| Crystal | Case | Functional | Remark | top-interface n-type SBH change from its stoichiometric value [eV] |
|---|---|---|---|---|
| polar Pca2_1 Hf₀.₅Zr₀.₅O₂(001) slab between the Ti faces of two TiN(111) electrodes shorted together | 8 cation planes thick, ordered alloy, rock-salt TiN strained to fit the film, abrupt single-domain model, polarization counted from cubic fluorite, with V in place of all the outermost cations and 1/2 O added for each outermost cation at its top interface, polarized toward the top interface | RPBE on r2SCAN+rVV10 geometries | not checked against measurements; sensitive to spin; the reference film became distorted at an interface | 1.41 |